| compound | symmetry | functional | magnetic moment per atom [μB per atom] |
|---|---|---|---|
| Cd1 Na2 O2 | Cc | r²SCAN+U | 0.00 |
| Ag1 O3 Sb1 | Fd3̄m | r²SCAN | 0.00 |